Simulation summary

Calculations on orthorhombic Li₂Pt₂H₅ [Imma, orthorhombic] with derived from the RPA on formation and cohesion (on r2SCAN's orbitals) yield a ΔEf per H atom (RPA) of -0.404 eV.